Simulation summary

wurtzite GaN, Mn–As defect pair (Mn_Ga–As_N), charge +2, spin 1, about C3v symmetry, nucleus: Ga with 4 N at 1.93 to 2.03 Å, 3.26 Å from the atom with the most spin, mean of 6 alike
functional: HSE06 hybrid DFT
remark: the isotropic part lacks core polarization
smallest-magnitude principal value of the ⁶⁹Ga hyperfine tensor: 28.5 MHz
middle principal value of A(⁶⁹Ga) by magnitude: 28.6 MHz
largest-magnitude principal value of the ⁶⁹Ga hyperfine tensor: 31.5 MHz